| formula | symmetry | system | theory | remark | result |
|---|---|---|---|---|---|
| Ni₃Ta (100) surface | Pmmn | 8.5 Å film | GGA-PBE | - | density of states N(E) averaged over approximately E_F ± 0.2 eV 0.713 states/eV per atom |
| Ti6GaBSb | P-6 | - | GGA-PBE | - | density of states N(E) averaged over approximately E_F ± 0.4 eV 0.780 states/eV per atom |
| Al₆Ag | R3̄ | - | GGA-PBEsol | - | density of states N(E) averaged over approximately E_F ± 0.2 eV 0.360 states/eV per atom |
| SeS₂ | C2 | - | r²SCAN+D3(BJ) | doubtful | electron effective mass m* 0.37 m_0 |
| anti-CdI2-type Ta₂C (112̄0) surface | - | 6.2 Å film | GGA-PBEsol | - | average nearest-neighbor distance ⟨d_NN⟩ 2.114 Å; slab thickness between the outermost nuclei 4.564 Å; minimum distance between any two atoms 2.088 Å |
| Zn₃CdO₄ | Cm | neutral oxygen vacancy defect (site 8 of 8), 32-atom cell, from the pure elements | PBE+D3 | doubtful: it includes the strain energy of another functional's geometry | E_form 3.1 eV |
| rhombohedral Bi | R-3m | - | PBEsol+D3(BJ) | - | density of states N(E) averaged over approximately E_F ± 0.2 eV 0.127 states/eV per atom |
| ScInN2 | P4/mmm | (110) surface, 4.6 Å film | GGA-PBE | - | surface energy per unit area 0.9 J/m2 |
| Zr₃HfN₄ | Pm3̄m | - | SevenNet-0 (machine-learned potential) | - | shear sound speed (polycrystalline) 3.408 km s⁻¹; Θ_D (elastic) 495.0 K |
| GaAlAs₂ (010) surface | Cm | 11.9 Å film | HSE06@PBE | - | conduction band minimum below the vacuum level 3.6 eV |
| SnTiCd₂O₆ | R3 | - | BLYP | - | bulk modulus B_0 130 GPa |
| HfZr3Ga2 | Fmm2 | - | r²SCAN | - | average distance between Hf and its 5 nearest neighbours 2.876 Å |